DFT results

At the HSE06 ΔSCF on r2SCAN geometries level, interstitial Ga in InGaZnO4 in P2/m (Ga and Zn ordered in rows, charge +1, on the In site with 6 O at 2.15 to 2.21 Å, atom: In with 4 O at 2.10 to 2.17 Å, 3 Ga at 2.39 to 2.96 Å and 1 Zn at 2.94 Å, part of the defect) (remark: such values missed their lab check, which had only other elements; metastable, as the same atoms form a lower defect) shows an In 3d core-level binding energy shift relative to the average over In sites in the perfect crystal of -0.27 eV.